DFT results

| Compound | Space group | Method | Hole effective mass m$_h$* normal to the (001) plane [m_0] | m*$_h$,b [m_0] | Effective hole mass parallel to a [m_0] |
|---|---|---|---|---|---|
| Cs$_8$Br$_4$Cl$_3$ | C2/m, monoclinic | r²SCAN+rVV10 | 2.4 | 2.6 | 2.6 |